{"formula": "one CH4 molecule on free-standing monolayer h-BN with a triangular 16-atom hole (ten B and six N) whose 12 rim atoms are replaced by O", "case": "physisorption well, upper side, with the relaxed defect's faces distinguishable and one taken as upper", "xc": "r2SCAN+rVV10", "maximum C–H bond distance in the guest molecule [Å]": 1.090, "maximum displacement of the membrane atoms [Å]": 0.09, "total magnetic moment μ_tot (spin contribution) [Bohr magnetons]": 0.00}